Calculated properties

Compound  Space group  Case  Method  Remark  Result
trigonal VGaC₂(11-20)  P3m1, trigonal  8.4 Å film  DFT (PBEsol)  -  density of states within about 0.2 eV of the Fermi energy 0.378 states/eV per atom
tetragonal AlGaIn₂N₄  I-42m, tetragonal  -  DFT (PBE)  -  lattice parameter a 4.732 angstrom; c-axis length 9.592 angstrom
rhombohedral cadmium(II) chloride (CdCl₂)  R-3m, rhombohedral  freestanding sheet, 4 layers  PBEsol+D3  -  electron affinity (EA) 4.5 eV
Mo2Se2STe  -  sheet  WC  doubtful: it includes the strain energy of another functional's geometry  E_mix (reference: Mo₂S₃Te and Mo₂Se₃Te sheets of the same type) 6.198 meV atom⁻¹
monoclinic ZrHfS₄  P2/m, monoclinic  freestanding sheet, 1 layer  optB88-vdW  -  E_form -1.8 eV per atom
tetragonal CdMg₄O₅  I4/m, tetragonal  Cu on the Cd site (Cu_{Cd}), 1 in 4  vdW-DF-cx  doubtful: it includes the strain energy of another functional's geometry  energy of substitution 1.2 eV
BiSbTe3  R3m  sheet, 1 layer  r2SCAN+D4  doubtful  electron affinity (EA) 4.2 eV
orthorhombic AlIn₃P₄  Pmm2, orthorhombic  -  WC  doubtful: it includes the strain energy of another functional's geometry  E_form -0.3 eV per atom
rhombohedral Ga₂InAlO₆  R3, rhombohedral  -  MACE-MPA-0 (machine-learned potential)  -  S-wave velocity of the polycrystalline material 3.745 km s⁻¹; ΘD (elastic) 571.5 K
tetragonal CuLi₅O₂S  P4/mmm, tetragonal  neutral missing S atom (v_{S}), 36-atom cell, from the pure elements  PET-OMat-S+D3(BJ) (machine-learned potential)  -  defect formation energy 5.5 eV
Hf3Zr2S3Se7  P3m1  Cl substituting for S (site 3 of 3), 1 in 9  r2SCAN+rVV10  doubtful: it includes the strain energy of another functional's geometry  energy of substitution 0.1 eV
Ge3Si11  R3m  neutral Si vacancy (site 9 of 11), 42-atom cell, Si-rich  rev-vdW-DF2  doubtful: it includes the strain energy of another functional's geometry  defect formation energy 2.4 eV